First-principles data

formula; system; theory; remark; P 2p core-level shift relative to the perfect crystal [eV]
GaP; oxygen-cadmium pair (O_P–Cd_Ga), charge 0, atom: P with 3 Ga at 2.32 to 2.35 Å and 1 Cd at 2.50 Å, 2.5 Å from the defect; PBEsol ΔSCF on r2SCAN geometries; "such values missed their lab check, which had only other elements; one k-point can split like atoms by about 0.3 eV"; -0.34